r2SCAN gives monoclinic YS2 (C2/m, no. 12) an average ħω_LO of 38 meV.
r2SCAN predicts that triclinic CeHf3O8 (P-1, no. 2) has an average ħω_LO of 70 meV.
r2SCAN predicts that Ti2Sn3O10 (Cmm2) has an average ħω_LO of 63 meV.
r2SCAN gives orthorhombic AgSCN an average ħω_LO of 13 meV.
r2SCAN+rVV10 and r2SCAN gives Sr3BiN (P63/mmc) an average ħω_LO of 23 meV.
r2SCAN gives orthorhombic Ag2PbGeS4 (Ama2, no. 40) an average ħω_LO of 19 meV.
r2SCAN+rVV10 and r2SCAN predicts that cubic MgCd3Te4 (P-43m, no. 215) has an average ħω_LO of 22 meV.
r2SCAN+rVV10 and r2SCAN predicts that monoclinic Ba2GeSe2S2 (P21/m, no. 11) has an average ħω_LO of 20 meV.
r2SCAN+rVV10 and r2SCAN predicts that Rb2S2 (Immm) has an average ħω_LO of 22 meV.
r2SCAN gives cubic TiMnRuSb (F-43m, no. 216) an average ħω_LO of 41 meV.
r2SCAN gives YAlO3 (Pnma) an average ħω_LO of 80 meV.
r2SCAN+rVV10 and r2SCAN predicts that hexagonal Ba3As2P (P-62m, no. 189) has an average ħω_LO of 21 meV.
r2SCAN predicts that monoclinic Na2ZnGe2S6 (Cc, no. 9) has an average ħω_LO of 29 meV.
r2SCAN gives orthorhombic Mg2InVN4 (Pmn21, no. 31) an average ħω_LO of 79 meV.
r2SCAN+rVV10 and r2SCAN predicts that monoclinic TlTbP2Se6 (P21, no. 4) has an average ħω_LO of 15 meV.
r2SCAN+rVV10 and r2SCAN predicts that orthorhombic LiSrBi (Pnma, no. 62) has an average ħω_LO of 18 meV.